{"formula": "a W vacancy near the interface of amorphous HfO2 on monolayer WS2", "case": "3.1 Å into the monolayer WS2 from interface 2, at a site bonded to 6 S", "xc": "HISS", "remark": "one site in one model; shallow levels aren't counted; includes a wider rearrangement of the stack; the carrier is trapped on other atoms nearby", "energetically favored charge state with EF at the top of the valence band of monolayer WS₂ [e]": 3, "equilibrium charge state (EF at the 1L-WS₂ CBM) [e]": -3}